* otherwise H-covered Si(110), reaction AsH2C(CH3)3(g) → AsHC(CH3)3* + H* (dissociative adsorption) at two bonded surface atoms (bare Si and bare Si), 1.25 nm² cell: HSE06-D3(BJ)//r2SCAN+rVV10 with a ωB97M-V cluster correction (remark: not checked against measurements) E$_{ads}$ of the unreacted molecule (negative = bound) -1.34 eV, E$_{rxn}$ (product vs. separated reactants) -2.34 eV
* OH-terminated 4H-SiC(0001) (one OH per surface Si atom), etch step (*C)3Si(OH) + HBr(g) → (*C)2SiBr(OH) + *CH (HBr breaking the Si-C back bond), 0.98 nm² cell: RPBE//r2SCAN+rVV10 (remark: not checked against measurements; on the hexagonally stacked one of this polytype's two terraces) adsorption energy ΔE$_{ads}$ of the unreacted species (more negative = more strongly bound) 0.05 eV, energy of reaction (infinitely separated reactants to product) 4.13 eV
* α-cristobalite SiO$_{2}$(101) with single silanols (one OH per surface Si) at 4.9 per nm², reaction O-TaCl4* + GeH4 → O-TaHCl3* + GeH3Cl (ligand swap with a co-reactant; following O-H* + TaCl5 → O-TaCl4* + HCl; the grafted Ta is bonded to one O and one OH of the surface), 1.63 nm² cell: ωB97M-V//r2SCAN+rVV10 (remark: not checked against measurements) E$_{ads}$ of the unreacted molecule (negative = bound) -0.31 eV, overall reaction energy, from separated reactants to separated products 0.83 eV, reaction energy for the lowest-energy site found, between separated reactants and separated products 0.67 eV, reaction energy from separated reactants to adsorbed products, before desorption 0.32 eV, ΔE$_{des}$ of the gaseous product 0.51 eV
* amorphous-state AlF$_{3}$, ligand transfer F* + Hhfac → hfac* + HF, which hands hfac to a top Al atom (originally bonded to 5 F), 1.39 nm² cell: r2SCAN+rVV10 (remark: not checked against measurements; one site of one small amorphous model) adsorption energy E$_{ads}$ prior to reaction, with negative values for exothermic adsorption -1.80 eV, reaction energy from the separated reactants to the adsorbed products, before desorption -0.19 eV, reaction energy with the surface in its lowest-energy configuration found, separated reactants to separated products -0.40 eV
* Ge(110):H, reaction SnH4(g) + H* → SnH3* + H2(g) (exchange with a surface group; the two bonds swap partners) at a surface Ge atom, 1.36 nm² cell: ωB97M-V//r2SCAN+rVV10 (remark: not checked against measurements) E$_{ads}$ of the unreacted molecule (negative = bound) -0.23 eV, reaction energy for the lowest-energy site found, between separated reactants and separated products -0.58 eV
* beta-Si$_{3}$N$_{4}$ (0001) surface, 6.0 NH$_{2}$/nm² + 6.0 NH/nm², reaction N-SiCl3* + N2H4 → N-SiCl2(NHNH2)* + HCl (co-reactant's ligand exchange; following N-H* + SiCl4 → N-SiCl3* + HCl; the grafted Si is bonded to one NH of the surface), 1.50 nm² cell: rev-vdW-DF2//r2SCAN+rVV10 (remark: not checked against measurements) E$_{ads}$ of the unreacted molecule (negative = bound) -0.62 eV, reaction energy for the lowest-energy site found, between separated reactants and separated products 0.16 eV
* hydroxylated α-Al$_{2}$O$_{3}$(0001) with 15.3 bridging OH/nm², reaction O-H* + SiMe3(OMe) → O-SiMe3* + MeOH (first ligand exchange), 1.37 nm² cell: r2SCAN+rVV10 (remark: not checked against measurements) E$_{ads}$ of the unreacted molecule (negative = bound) -0.73 eV, overall reaction energy, from separated reactants to separated products 1.58 eV, reaction energy for the lowest-energy site found, between separated reactants and separated products -0.04 eV, reaction energy from separated reactants to adsorbed products, before desorption 0.84 eV, ΔE$_{des}$ of the gaseous product 0.74 eV
* (2×1)-reconstructed Si$_{0.5}$Ge$_{0.5}$(100) surface with each dimer atom terminated by one hydrogen atom, etch step (*Ge)(*GeH)(*Si)SiH + HF(g) → (*GeH)(*Si)SiHF + *GeH (HF breaking the Si-Ge back bond), at the Si that starts bonded to H at 1.49, Si at 2.36, Ge at 2.40 and Ge at 2.45 Å, whose 2.40 Å bond breaks, 1.22 nm² cell: RPBE//r2SCAN+rVV10 (remark: not checked against measurements; one random arrangement of the alloy) adsorption energy ΔE$_{ads}$ of the unreacted species (more negative = more strongly bound) 0.01 eV, energy of reaction (infinitely separated reactants to product) 0.06 eV